Ba3AgAu3 (space group Imm2) by r²SCAN → reflectance at 450 nm 44 %, reflectance at 550 nm 49 %, reflectance at 633 nm 50 %, reflectance at 650 nm 51 %